Simulation summary

orthorhombic barium zinc germanide Ba2Zn3Ge [Fmmm] was studied in r²SCAN, where its D(EF) equals 0.37 per eV per atom.
rhombohedral potassium lithium nickel bromide K2LiNiBr6 [R-3m] was studied in r2SCAN+U+rVV10, where its D(EF) equals 0.28 per eV per atom.